Q: What does vdW-DF2 give for a (110)-oriented orthorhombic HfZrCoNi surface (space group Amm2) (3.8 Å thick film)?
A: The density of states N(E) averaged over approximately E_F ± 0.2 eV is 1.024 states/eV per atom.

Q: What does HSE06 give for a neutral Te vacancy (next to 3 Pb and 3 Sr) in SrPb2Te3 (space group P-3m1) (24-atom cell, from the pure elements)?
A: The E_f is 3.1 eV.

Task: estimate the HSE06+D3 result for a free-standing 2D crystal of tetragonal PH4I (space group P4/nmm) (1L).
Answer: theoretical direct band gap 4.875 eV

Q: What does r2SCAN give for CoPt3Ni2 (space group C2/m)?
A: The theoretical band gap E_g is 0.0 eV.

Task: estimate the r2SCAN result for Zr_Ti (13-fold site) in tetragonal Ti4MnAu3 (space group P4/mmm) (x_Zr = 12.5%).
Answer: density of states N(E) averaged over approximately E_F ± 0.4 eV 0.730 states/eV per atom, spin polarization near E_F 9.14 % and highest spin magnetic moment among all atomic sites 0.826 μ_B

Q: What does HSE06 give for a (11-20)-oriented hexagonal Mg4IrRhGe2 surface (space group P-6m2) (4.3 Å thick film)?
A: The electron work function is 3.8 eV.

Q: What does r2SCAN give for monoclinic V3Se4 (space group C2/m) (remark: not the ground state; doubtful: it relaxed to a cell whose proportions differ from the given one's by over 8%)?
A: The formation enthalpy is -1.0 eV per atom.

Q: What does PBEsol give for the (001) surface of BaAg2GeS4 (space group I222) (11.9 Å film)?
A: The surface energy per unit area is 0.3 J m⁻².